Computed values

r²SCAN gives Ti substituting for Si at the Σ3 (112)[1-10] symmetric tilt grain boundary in fluorite CoSi2 (0.96 solute atoms per nm²) (remark: not checked against measurements) a segregation energy from the same sort of site in bulk CoSi2 (negative if bound) (most stable site) of -0.70 eV.